Calculations on the loss of one Cl atom from adsorbed AlHCl2 to the Ru(0001) surface, leaving AlHCl* and Cl* with harmonic transition-state theory on r²SCAN+rVV10//rev-vdW-DF2 (remark: the same calculation in rev-vdW-DF2 missed its lab check on barriers; the saddle is mainly another motion than the bond's breaking) yield a log10 of the forward rate constant in s⁻¹ at 200 °C of 11.6, a log10 of the forward rate constant in s⁻¹ at 300 °C of 11.7, a log10 of the forward rate constant in s⁻¹ at 400 °C of 11.8, a log10 of the reverse rate constant in s⁻¹ at 300 °C, per site at unit coverages of 8.4 and a log10 of the reaction probability per gas-surface collision at 300 °C of 0.0.
Calculations on the loss of one H atom from adsorbed MoO(C2H5)F3 to the Mo(110) surface, leaving MoO(C2H4)F3* and H* with harmonic transition-state theory on RPBE//rev-vdW-DF2 yield a log10 of the forward rate constant in s⁻¹ at 200 °C of 5.1, a log10 of the forward rate constant in s⁻¹ at 300 °C of 6.5, a log10 of the forward rate constant in s⁻¹ at 400 °C of 7.4 and a log10 of the reverse rate constant in s⁻¹ at 300 °C, per site at unit coverages of 1.9.